Computed values

1. MoAlLi₂O₄ (space group Cmc2₁): r2SCAN+U cell volume per atom 9 Å³ per atom